DFT results

Calculations on polar o-ZrO2 with 6.25% of the cations replaced by Ca and 3.12% of the O sites left vacant as compensation (in-plane lattice fixed to the polar phase's (001) plane at 0% biaxial strain, most stable orientation of this phase, one Zr30Ca2O62 special quasirandom structure) with HSE06 on r²SCAN+rVV10 geometries (remark: not checked against measurements; the best-oriented polar phase is strongly distorted) yield a calculated energy gap (counting any defect levels) of 5.34 eV.

With HSE06 on r²SCAN+rVV10 geometries, we obtain for the antipolar Pbca phase of Hf0.5Zr0.5O2 with Sc and P substituted on 6.25% and 6.25% of the cation sites, respectively (zero external stress, random alloy modelled by one Hf14Zr14Sc2P2O64 SQS) (remark: not checked against measurements) a calculated energy gap (counting any defect levels) of 5.10 eV.

With HSE06 on r²SCAN+rVV10 geometries, we obtain for rutile-type TiO2 with 1 substitutional Sr on the Ti sublattice and 1 vacancy on the O sublattice per 12-formula-unit cell (most stable arrangement identified, P1 cell fully relaxed at 0 GPa) (remark: not checked against measurements; the rutile cell is probably only metastable; the rutile cell is partly reconstructed; the rutile cell can't hold a distortion that may lower it) a calculated energy gap of 3.85 eV.

With LDA, we obtain for zinc blende Zn0.67Mg0.33O with Y on 12.5% of the cation sites and compensating vacancies on 6.25% of the cation sites (stress-free, one quasi-random Zn23Mg16Y6O48 cell) (remark: the same calculation in HSE06 missed its lab check) a calculated energy gap (counting any defect levels) of 1.74 eV.

Calculations on the antipolar Pbca phase of Hf0.5Zr0.5O2 with Al and W substituted on 12.5% and 6.25% of the cation sites, respectively (zero external stress, random alloy modelled by one Hf13Zr13Al4W2O64 SQS) with HSE06 on r²SCAN+rVV10 geometries (remark: not checked against measurements) yield a calculated energy gap (counting any defect levels) of 3.71 eV.

Calculations on polar o-Hf0.5Zr0.5O2 with 18.8% of the cations replaced by Pr and 4.69% of the O sites left vacant as compensation (zero external stress, random alloy modelled by one Hf13Zr13Pr6O61 SQS) with r²SCAN (remark: not checked against measurements; the polar phase is strongly distorted; 4f levels left out) yield a calculated energy gap (counting any defect levels) of 4.08 eV.

With LDA, we obtain for polar orthorhombic (Pca21) HfO2 with Y on 6.25% of the cation sites and compensating vacancies on 1.56% of the O sites (clamped to the polar phase's (001) plane at 0% biaxial strain, in its own lowest orientation, one quasi-random Hf30Y2O63 cell) (remark: not checked against measurements) a calculated energy gap (counting any defect levels) of 3.38 eV.

With HSE06 on r²SCAN+rVV10 geometries, we obtain for polar o-Hf0.5Zr0.5O2 with 3.12% of the cations replaced by Sr and 1.56% of the O sites left vacant as compensation (in-plane lattice fixed to the polar phase's (111) plane at +2% biaxial strain, most stable orientation of this phase, one Zr16Hf15SrO63 special quasirandom structure) (remark: not checked against measurements) a calculated energy gap (counting any defect levels) of 5.14 eV.

With HSE06 on r²SCAN+rVV10 geometries, we obtain for (Mg, V) co-doped layered hexagonal AlN with 8.33% Mg and 4.17% V on the cation sites, layers held flat (zero external stress, random alloy modelled by one Al42Mg4V2N48 SQS) (remark: this method missed its lab check) a calculated energy gap (counting any defect levels) of 1.46 eV.

With HSE06 on r²SCAN+rVV10 geometries, we obtain for polar o-Hf0.5Zr0.5O2 with 6.25% of the cations replaced by Er and 1.56% of the O sites left vacant as compensation (ε = +2% (biaxial), (111) film, Hf15Zr15Er2O63 SQS supercell, uniform P reversal, oxygen moving across the cation planes via a Pbcm structure) (remark: 4f levels left out) a calculated energy gap (at the transition state) of 4.91 eV.

Calculations on polar o-HfO2 with 12.5% of the cations replaced by Gd and 3.12% of the O sites left vacant as compensation (in-plane lattice fixed to the polar phase's (001) plane at -2% biaxial strain, most stable orientation of this phase, one Hf28Gd4O62 special quasirandom structure) with r²SCAN (remark: not checked against measurements; 4f levels left out) yield a calculated energy gap (counting any defect levels) of 4.32 eV.

With HSE06 on r²SCAN+rVV10 geometries, we obtain for the polar Pca2₁ phase of HfO2 with 6.25 cat.% La and compensating vacancies on 1.56% of O sites, the La filling adjacent cation planes perpendicular to b in turn (zero stress, Hf30La2O63 supercell, homogeneous switching with the polar and spacer layers exchanging roles) (remark: another path to the same state is lower) a calculated energy gap (at the transition state) of 5.01 eV.

Calculations on the antipolar Pbca phase of Hf0.5Zr0.5O2 with Sc and P substituted on 3.12% and 3.12% of the cation sites, respectively (zero external stress, random alloy modelled by one Hf15Zr15ScPO64 SQS) with r²SCAN (remark: not checked against measurements) yield a calculated energy gap (counting any defect levels) of 4.30 eV.

With rev-vdW-DF2, we obtain for a parallel two-layer stack with ZrS2 (AbC) below and MgCl2 (BcA) above (registry given bottom first, anions in caps, strained to a shared lattice constant a) (remark: not checked against measurements) a calculated energy gap of 1.08 eV.

Calculations on rutile TiO2 with 1 Bi for Ti and 1 Ta for Ti in 16 formula units (lowest arrangement found, stress-free, space group C2) with LDA (remark: not checked against measurements; the rutile cell can't hold a distortion that may lower it) yield a calculated energy gap of 1.17 eV.

Calculations on polar orthorhombic (Pca21) Hf0.5Zr0.5O2 with Y on 12.5% of the cation sites and W on 6.25% of the cation sites (stress-free, one quasi-random Hf13Zr13Y4W2O64 cell, lowest unconstrained path found for polarization reversal in 32 formula units) with HSE06 on r²SCAN+rVV10 geometries yield a calculated energy gap (at the transition state) of 4.06 eV.

With r²SCAN, we obtain for non-polar orthorhombic (Pbcn) HfO2 with Ti on 6.25% of the cation sites (clamped to the polar phase's (001) plane at +1% biaxial strain, in its own lowest orientation, one quasi-random Hf30Ti2O64 cell) (remark: not checked against measurements) a calculated energy gap (counting any defect levels) of 3.56 eV.

With HSE06 on r²SCAN+rVV10 geometries, we obtain for polar orthorhombic (Pca21) HfO2 with Sr on 3.12% of the cation sites and Ta on 6.25% of the cation sites (stress-free, one quasi-random Hf29Ta2SrO64 cell, uniform polarization reversal with the polar and spacer layers swapping roles) (remark: another path to the same state is lower) a calculated energy gap (at the transition state) of 5.77 eV.

Calculations on a parallel bilayer of H-WTe2 on ZrS2 in AbC AbA stacking (registry given bottom first, anions in caps, strained to a shared lattice constant a) with HSE06 on r²SCAN+rVV10 geometries (remark: not checked against measurements; rough, as the gap is nearly or fully closed) yield a calculated energy gap of 0.03 eV.

Calculations on the tetragonal polymorph of Hf0.25Zr0.75O2 (P42/nmc) with silicon replacing 3.12% of the host cations (zero external stress, random alloy modelled by one Zr24Hf7SiO64 SQS) with HSE06 on r²SCAN+rVV10 geometries (remark: not checked against measurements) yield a calculated energy gap (counting any defect levels) of 5.81 eV.

With PBEsol, we obtain for antipolar orthorhombic (Pbca) ZrO2 doped with 18.8 cat.% Ho, charge-compensated by oxygen vacancies on 4.69% of the O sites (zero external stress, random alloy modelled by one Zr26Ho6O61 SQS) (remark: not checked against measurements; the antipolar phase is strongly distorted; a more distorted form of the stress-free antipolar phase is lower; 4f levels left out) a calculated energy gap (counting any defect levels) of 3.48 eV.

Calculations on antipolar Pbca-ZrO2 with 12.5% of the host cations replaced by titanium (in-plane lattice fixed to the polar phase's (001) plane at 0% biaxial strain, most stable orientation of this phase, one Zr28Ti4O64 special quasirandom structure) with PBEsol (remark: not checked against measurements) yield a calculated energy gap (counting any defect levels) of 2.95 eV.

With HSE06 on r²SCAN+rVV10 geometries, we obtain for antipolar Pbca-Hf0.5Zr0.5O2 with 12.5% of the host cations replaced by cerium (in-plane lattice fixed to the polar phase's (001) plane at -2% biaxial strain, most stable orientation of this phase, one Hf14Zr14Ce4O64 special quasirandom structure) (remark: not checked against measurements) a calculated energy gap (counting any defect levels) of 4.01 eV.

With r²SCAN+rVV10, we obtain for HfSSe on GaSe with the S plane at the interface (S-Hf-Se upward), AbbA BaC stacking (registry given bottom first, anions in caps, strained to a shared lattice constant a) (remark: not checked against measurements) a calculated energy gap of 1.09 eV.

With HSE06 on r²SCAN+rVV10 geometries, we obtain for HfO2 in the polar orthorhombic Pca2_1 structure with Se substituted on 3.12% of the anion sites (zero stress, Hf32O62Se2 supercell, homogeneous switching with the polar and spacer layers exchanging roles) a calculated energy gap (at the transition state) of 3.77 eV.

With HSE06 on r²SCAN+rVV10 geometries, we obtain for polar o-Hf0.5Zr0.5O2 with 6.25% of the cations replaced by Ca and 3.12% of the O sites left vacant as compensation ((111) film under 0% biaxial strain, one quasirandom Hf15Zr15Ca2O62 supercell, lowest of the unconstrained polarization-reversal paths found, 32 f.u. reversed) a calculated energy gap (at the transition state) of 5.15 eV.

Calculations on the antipolar Pbca phase of HfO2 with Ba and Ta substituted on 6.25% and 12.5% of the cation sites, respectively (zero external stress, random alloy modelled by one Hf26Ta4Ba2O64 SQS) with PBEsol (remark: not checked against measurements) yield a calculated energy gap (counting any defect levels) of 2.86 eV.

With HSE06 on r²SCAN+rVV10 geometries, we obtain for polar o-Hf0.5Zr0.5O2 with 3.12% of the cations replaced by Ba and 1.56% of the O sites left vacant as compensation (ε = 0% (biaxial), (111) film, Zr16Hf15BaO63 SQS supercell, uniform P reversal, oxygen moving across the cation planes via a Pbcm structure) a calculated energy gap (at the transition state) of 5.13 eV.

With HSE06 on r²SCAN+rVV10 geometries, we obtain for the antipolar Pbca phase of ZrO2 with Ba and Ta substituted on 3.12% and 6.25% of the cation sites, respectively (zero external stress, random alloy modelled by one Zr29Ta2BaO64 SQS) (remark: not checked against measurements) a calculated energy gap (counting any defect levels) of 4.77 eV.

With r²SCAN+rVV10, we obtain for a bilayer of MoSiGeN4 (N-Si-N-Mo-N-Ge-N from the bottom) on MoSiGeN4 (N-Ge-N-Mo-N-Si-N from the bottom) in AbBcBbA CbBaBbC stacking (stacking sequence read from the bottom up, capital letters denote anions) (remark: not checked against measurements) a calculated energy gap of 1.45 eV.

With HSE06, we obtain for monoclinic P21/c HfO2 co-doped with Y (6.25%) and V (6.25%) on the cation sublattice (zero external stress, random alloy modelled by one Hf28Y2V2O64 SQS) (remark: not checked against measurements) a calculated energy gap (counting any defect levels) of 3.43 eV.

With LDA, we obtain for monoclinic (P21/c) ZrO2 with Sr on 3.12% of the cation sites, compensating vacancies on 1.56% of the O sites and uncompensated vacancies on 1.56% of the O sites (stress-free, one quasi-random Zr31SrO62 cell) (remark: not checked against measurements) a calculated energy gap (counting any defect levels) of 0.75 eV.